* HgKRb$_2$F$_5$ [Immm]: r2SCAN meta-GGA average net Bader charge per Rb atom 0.89 e, average net Bader charge per K atom 0.92 e, average net Bader charge per Hg atom 1.27 e, average net Bader charge per F atom -0.80 e
* LaCrSb3 [Pbcm]: r²SCAN+rVV10 average net Bader charge per La atom 1.49 e, average net Bader charge per Cr atom 0.67 e, average net Bader charge per Sb atom -0.72 e
* Mg$_2$Li$_2$RbF$_7$ [I4/mmm]: r2SCAN meta-GGA average net Bader charge per Rb atom 0.89 e, average net Bader charge per Li atom 0.92 e, average net Bader charge per Mg atom 1.79 e, average net Bader charge per F atom -0.90 e
* C$_{10}$H$_{10}$Br$_2$CdN$_2$S$_2$ [Fdd2]: r²SCAN+rVV10 average net Bader charge per N atom -1.34 e, average net Bader charge per H atom 0.19 e, average net Bader charge per Cd atom 0.96 e, average net Bader charge per C atom 0.15 e, average net Bader charge per S atom -0.18 e, average net Bader charge per Br atom -0.64 e
* In$_5$Mg$_3$Ca$_2$ [Ibam]: r2SCAN meta-GGA average net Bader charge per Ca atom 1.38 e, average net Bader charge per Mg atom 1.34 e, average net Bader charge per In atom -1.36 e
* AlZn$_3$Y [I4mm]: r2SCAN meta-GGA average net Bader charge per Y atom 1.65 e, average net Bader charge per Zn atom -0.76 e, average net Bader charge per Al atom 0.61 e
* NH4BC4N4 [I41/a]: r²SCAN+rVV10 average net Bader charge per C atom 0.60 e, average net Bader charge per H atom 0.50 e, average net Bader charge per B atom 2.13 e, average net Bader charge per N atom -1.31 e
* C17H19MnO2 [P-1]: r²SCAN+rVV10 average net Bader charge per Mn atom 1.05 e, average net Bader charge per H atom 0.02 e, average net Bader charge per C atom 0.06 e, average net Bader charge per O atom -1.23 e
* W2Co [I4/mcm]: r2SCAN meta-GGA average net Bader charge per W atom 0.40 e, average net Bader charge per Co atom -0.81 e
* AlPd$_6$Mn [P4/mmm]: r2SCAN meta-GGA average net Bader charge per Mn atom 0.96 e, average net Bader charge per Pd atom -0.46 e, average net Bader charge per Al atom 1.77 e
* LiRh2Si2 [P4/mbm]: r2SCAN meta-GGA average net Bader charge per Li atom 0.86 e, average net Bader charge per Rh atom -1.07 e, average net Bader charge per Si atom 0.64 e
* zincalstibite (Zn$_2$AlSbO$_{12}$H$_{12}$): r²SCAN+rVV10 average net Bader charge per Zn atom 1.40 e, average net Bader charge per Al atom 2.59 e, average net Bader charge per Sb atom 3.14 e, average net Bader charge per O atom -1.34 e, average net Bader charge per H atom 0.62 e
* YBa$_2$GeTe$_5$ [Cmc2$_1$]: r²SCAN+rVV10 average net Bader charge per Ba atom 1.42 e, average net Bader charge per Y atom 1.87 e, average net Bader charge per Ge atom 0.38 e, average net Bader charge per Te atom -1.02 e
* Rh$_4$Ni$_2$Sc$_2$P [I4/mmm]: r2SCAN meta-GGA average net Bader charge per Sc atom 1.65 e, average net Bader charge per Ni atom -0.19 e, average net Bader charge per Rh atom -0.73 e, average net Bader charge per P atom 0.00 e
* PtRhTiSc [F$\bar{4}$3m]: r2SCAN meta-GGA average net Bader charge per Sc atom 1.63 e, average net Bader charge per Ti atom 1.50 e, average net Bader charge per Rh atom -1.31 e, average net Bader charge per Pt atom -1.82 e
* In$_2$Ni$_8$As [P4/mmm]: r2SCAN meta-GGA average net Bader charge per Ni atom -0.10 e, average net Bader charge per In atom 0.53 e, average net Bader charge per As atom -0.24 e